Calculated properties

compound & symmetry & system & theory & remark & result \\
\hline
cubic ordered Mg0.125Zn0.875Se & F-43m, No. 216 & Ge_Zn center, an ordered alloy, on the 4b site with 4 Se neighbours at a mean 2.47 Å & HSE06 & - & zero phonon line (hole capture at charge 0) 1.34 eV; relaxation energy (hole capture at charge 0) 0.43 eV; mean phonon energy (hole capture at charge 0) 21 meV; lower bound on the Huang Rhys factor (hole capture at charge 0) 21.0; classical barrier to nonradiative capture (hole capture at charge 0) 0.48 eV; emission peak if radiative (hole capture at charge 0) 0.91 eV \\
tetragonal ordered Mg0.5Zn0.5Se & P-4m2, No. 115 & Bi_Mg center, an ordered alloy & DD-RSH-CAM & spin-orbit coupling matters here, and is left out; a lower state may be missing & transition level above valence band (+1/0) 2.72 eV; transition level below conduction band (+1/0) 1.03 eV; transition level above valence band (0/-1) 3.27 eV; transition level below conduction band (0/-1) 0.48 eV \\
half-cell reaction [TiF(H2O)5]³⁺(aq) + e⁻ ⇌ [TiF(H2O)5]²⁺(aq) & - & - & ωB97M-V/SMD//B3LYP-D4 with no outer waters and a literature proton hydration energy & this method missed its lab check; the method's mean absolute error on like measurements is 0.49 V & standard reduction potential vs SHE 2.02 V \\
clean MgO(100) & - & Si atom (bonded to 2 H and 2 I, and to O of the surface) of intact adsorbed SiH2I2, coverage 0.71 per nm² & HSE06 ΔSCF on r²SCAN+rVV10 geometries & its lab check passed, but had no case like this & core-level Si 2p3/2 binding energy (from the vacuum level of the adsorbate-free surface, calibrated to one measured line) 106.13 eV \\
dissociation of adsorbed Si3H8 into adsorbed SiH3SiHSiH3 and adsorbed H on Ni-terminated δ-Ni2Si(100), axes ordered b < a < c, at a CH2CHCH2 precoverage of 2.9 nm⁻² & - & 1.05 nm² cell & harmonic transition-state theory on r²SCAN+rVV10//rev-vdW-DF2 & the same calculation in rev-vdW-DF2 missed its lab check on clean surfaces' barriers; the layer rearranges into a higher form than its reference, and a lower one may exist; an adsorbate has partly split; an adsorbed state may be short-lived & log10 of the backward rate constant in s⁻¹ (300 °C, per site at unit coverages) 9.9 \\
*Al(CH3)2Cl + *NiCl2 → *Al(CH3)2Cl2 + *NiCl on Al-terminated Ni2Al3(10-11) & - & - & optB88-vdW//rev-vdW-DF2 & this method puts whole depositions too far uphill & reaction energy (each species adsorbed separately) 0.01 eV \\
3C-SiC & F-43m, No. 216 & Fe_Si center, 3C polytype, charge -1, spin 5/2, about Td symmetry, nucleus: Si with 4 C at 1.88 to 1.89 Å, 4.35 Å from the atom with the most spin, mean of 6 alike & DD-PBE0 on HSE06 geometries & - & net spin on the atom (in its Voronoi cell) 0.000 electrons \\
InP & F-43m, No. 216 & ordered alloy with Be on 1 of 8 In sites, neutral In7BeP8 cell of symmetry F-43m, in shear on (111) along [11-2], other stresses relaxed & r2SCAN & - & volume change (at 21% shear strain) -1.4 %; volume change (at 24.5% shear strain) -1.9 %; volume change (at 28% shear strain) -2.5 %; volume change (at 31.5% shear strain) -3.2 %; volume change (at 35% shear strain) -3.9 %; volume change (at 38.5% shear strain) -4.7 % \\
monoclinic ZrO2 & P21/c & Co on Zr's site, charge +1, spin 2, about C1 symmetry, nucleus: O with 1 Co at 1.92 Å and 2 Zr at 2.08 to 2.09 Å, 1.92 Å from the atom with the most spin & HSE06 & a lower, rearranged state exists; the ground state is unsure & principal ¹⁷O hyperfine value (smallest in size) -7.10 MHz; principal ¹⁷O hyperfine value (middle in size) -7.28 MHz; principal ¹⁷O hyperfine value (largest in size) 9.10 MHz; core-polarization part of the isotropic ¹⁷O hyperfine coupling -4.97 MHz \\
(101) face of α-cristobalite (SiO2) bearing 4.9 single silanols (≡Si–OH) per square nanometre & - & reaction O-Al(iBu)2* + NH3 → O-Al(iBu)(NH2)* + isobutane (co-reactant's ligand exchange; following O-H* + Al(iBu)3 → O-Al(iBu)2* + isobutane; the grafted Al is bonded to one O and one OH of the surface), 1.63 nm² cell & HSE06-D3(BJ)//r²SCAN+rVV10 & - & theoretical gap of the thin slab with its surface states (before the step) 5.10 eV; highest occupied level of the slab (before the step, relative to vacuum) -6.52 eV; lowest unoccupied level of the slab (before the step, relative to vacuum) -1.42 eV; theoretical gap of the thin slab with its surface states (at the transition state) 5.68 eV; theoretical gap of the thin slab with its surface states (after the step, with any gaseous product gone) 6.03 eV; highest occupied level of the slab (after the step, with any gaseous product gone, relative to vacuum) -7.22 eV \\
bare hexagonal La2O3(0001) & - & etch step *OH + *OH → *O + H2O(g) (H2O forming from OH and a neighbouring OH; once the site has reacted with 2 HCl), 1.20 nm² cell & r²SCAN+rVV10 & the initial surface may have a lower form & highest occupied level of the slab (before the step, relative to vacuum) -5.94 eV; lowest unoccupied level of the slab (before the step, relative to vacuum) -1.84 eV \\
diamond cubic Si & - & Te_Si–F_i center, charge 0, spin 1/2, about C3v symmetry, nucleus: Te with 4 Si at 2.61 to 2.90 Å, part of the defect, 2.61 Å from the atom with the most spin & r²SCAN on HSE06 geometries & the cell is far too small for this state; sensitive to the k-mesh & net spin on the atom (in its Voronoi cell) 0.029 electrons \\